When orthorhombic BaAgScSe$_2$S [No. 63] is calculated with r²SCAN+SOC, the valence-band split-off energy is 0.21 eV, the spin splitting of the valence band is 0.00 meV, the spin-splitting coefficient α$_{VB}$ is 0.00 eV Å, the spin-splitting energy ΔE (CB) is 0.00 meV and the conduction band spin splitting parameter α$_c$ is 0.00 eV Å. When cubic Cs$_2$RbGaF$_6$ [No. 225] is calculated with r²SCAN+SOC, the valence-band split-off energy is 0.032 eV, the spin splitting of the valence band is 0.00 meV, the spin-splitting coefficient α$_{VB}$ is 0.00 eV Å, the spin-splitting energy ΔE (CB) is 0.00 meV and the conduction band spin splitting parameter α$_c$ is 0.00 eV Å. We ran r²SCAN+SOC on cubic Ba$_2$LaSbO$_6$ [No. 225] and found that its valence-band split-off energy is 0.017 eV, its spin splitting of the valence band is 0.00 meV, its spin-splitting coefficient α$_{VB}$ is 0.00 eV Å, its spin-splitting energy ΔE (CB) is 0.00 meV and its conduction band spin splitting parameter α$_c$ is 0.00 eV Å. We ran r²SCAN+SOC on Mg2CdZn2S5 [I-4m2] and found that its valence-band split-off energy is 0.062 eV, its spin splitting of the valence band is 0.00 meV and its spin-splitting energy ΔE (CB) is 0.00 meV. When cubic LiRa$_4$Sb$_3$O$_{12}$ [No. 229] is calculated with r²SCAN+SOC, the valence-band split-off energy is 0.023 eV, the spin splitting of the valence band is 0.00 meV, the spin-splitting coefficient α$_{VB}$ is 0.00 eV Å, the spin-splitting energy ΔE (CB) is 0.00 meV and the conduction band spin splitting parameter α$_c$ is 0.00 eV Å. When Tl4CaU3O12 [Im-3m] is calculated with r²SCAN+SOC, the valence-band split-off energy is 0.11 eV, the spin splitting of the valence band is 0.00 meV, the spin-splitting coefficient α$_{VB}$ is 0.00 eV Å, the spin-splitting energy ΔE (CB) is 0.00 meV and the conduction band spin splitting parameter α$_c$ is 0.00 eV Å. We ran r²SCAN+SOC on monoclinic LiMg$_2$ScS$_4$ [No. 10] and found that its valence-band split-off energy is 0.091 eV, its spin splitting of the valence band is 0.00 meV, its spin-splitting coefficient α$_{VB}$ is 0.00 eV Å, its spin-splitting energy ΔE (CB) is 0.00 meV and its conduction band spin splitting parameter α$_c$ is 0.00 eV Å. When B1 BaTe is calculated with r²SCAN+SOC, the valence-band split-off energy is 0.83 eV, the spin splitting of the valence band is 0.00 meV, the spin-splitting coefficient α$_{VB}$ is 0.00 eV Å, the spin-splitting energy ΔE (CB) is 0.00 meV and the conduction band spin splitting parameter α$_c$ is 0.00 eV Å.